DFT results

[r²SCAN] tetragonal CaN4 in I4/mmm, no. 139: spin polarization P of the electric current (P < 0 for minority spin) = 0.00 %, minimum plasma frequency over all directions = 2.40 eV, maximum plasma frequency over all directions = 4.64 eV, ρ × λ = 11.9 10⁻¹⁶ Ω m², minimum ρλ over the transport axes = 9.2 10⁻¹⁶ Ω m², highest ρλ among the transport axes = 28.2 10⁻¹⁶ Ω m²
[r²SCAN] rhombohedral LaFe3IrSb12 in R-3, no. 148: B0 = 99 GPa
[Boltzmann equation in r²SCAN+U] tetragonal Na2PbNiO4 in P4122, no. 91, temperature: 300: mean fractional phonon linewidth ⟨Γ/ω⟩ at T = 300 K from r²SCAN+U = 2.3 %, wave-like tunneling fraction of the lattice thermal conductivity at 300 K from the Boltzmann transport equation with r2SCAN+U = 8.18 %
[r²SCAN] orthorhombic RuIr2ZnGa2Ge2 in Pnna, no. 52: density ρ = 11.55 g/cm^3, formation energy with respect to competing phases = 33 meV per atom, crystal binding energy relative to isolated atoms = 4.80 eV per atom
[vdW-DF-cx] orthorhombic LuSe2 in Immm, no. 71: E_form = -1.50 eV per atom
[r²SCAN+rVV10] Cd5Ga2Sb2S5 in Imm2: net magnetic moment μ = 0.00 Bohr magnetons per atom
[r²SCAN] tetragonal La4Al3 in I4/mmm, no. 139 (remark: the magnetic order is undecided): net magnetic moment μ = 0.00 Bohr magnetons per atom
[PBEsol, from the optical spectrum] tetragonal Sr2NbO4 in I4/mmm, no. 139, wavelength: 633, thickness: 10: conduction-electron plasma energy = 3.09 eV